{"compound": "Bi₂SSb₂SeTe₄", "space_group": "Cm, #8", "system": "isolated sheet, 1L", "method": "MACE-MPA-0+D3(BJ) (machine-learned potential)", "cleavage energy [J m-2]": 0.4}
{"compound": "theta-alumina", "space_group": "C2/m, #12", "system": "(100) face, 5.8-Å-thick slab", "method": "LDA", "remark": "doubtful: it includes the strain energy of another functional's geometry", "surface formation energy [J m-2]": 1.2, "experiment": "Al2O3 (phase not stated): mean surface energy 0.905 J/m² (polycrystal)"}
{"compound": "CoCu", "space_group": "P6̄m2, #187", "system": "(112̄0) face, 7.4-Å-thick slab", "method": "PBEsol", "average nearest-neighbor distance ⟨dNN⟩ [Å]": 2.364, "vertical distance between the film's topmost and bottommost nuclei [Å]": 6.155, "minimum interatomic distance [Å]": 2.303}
{"compound": "ordered Sn₀.₅Ge₀.₅", "space_group": "P3m1, #156", "system": "Sn-site Mn, sublattice concentration 1/18", "method": "LAK", "remark": "doubtful: the moment doesn't fit the electron count, so bands are partly filled on this k-mesh", "total magnetization of the cell [μB]": 3.74, "highest spin magnetic moment among all atomic sites [μB]": 4.001}
{"compound": "Sb3GaSe4Te2", "space_group": "Cm", "method": "LDA", "remark": "doubtful: it includes the strain energy of another functional's geometry", "ΔEf [eV/atom]": -0.2}
{"compound": "InAlPAs", "space_group": "P3m1", "system": "Si substituting for Al (site 1 of 3), 1 in 9", "method": "PBEsol", "substitutional energy [eV]": 1.5}
{"compound": "Ga₆NP₅", "space_group": "Cm, #8", "system": "Ga-site Cd (site 2 of 4), sublattice concentration 1/18", "method": "r²SCAN+rVV10", "substitutional energy [eV]": 1.1}
{"compound": "antimony selenide (Sb₂Se₃)", "system": "isolated sheet", "method": "SCAN", "theoretical largest eigenvalue gap in the neighborhood of the Fermi level [eV]": 0.906, "theoretical gap between the highest occupied and lowest unoccupied levels [eV]": 0.906}
{"compound": "AlAs₆Ga₅", "space_group": "Cm, #8", "system": "Ga-site Sn (site 3 of 3), dopant: Sn, 20%", "method": "PBE", "unit-cell edge length a [Å]": 7.200, "unit cell dimension b [Å]": 12.47, "c [Å]": 7.219, "avg. dopant–NN distance (4 neighbors) [Å]": 2.696, "atomic volume change ΔΩ/Ω0 [%]": 6.502}
{"compound": "CNZr₄", "space_group": "Cmmm, #65", "method": "SevenNet-l3i5 (machine-learned potential)", "average volume per atom [Å³ per atom]": 17}
{"compound": "WGe", "space_group": "P213", "method": "PET-OMat-S (machine-learned potential)", "average volume per atom [Å³ per atom]": 16}
{"compound": "ordered In₀.₅Ga₀.₅N", "space_group": "P3m1, #156", "system": "(112̄0) face, 10.0-Å-thick slab", "method": "LDA", "ionization energy [eV]": 5.6}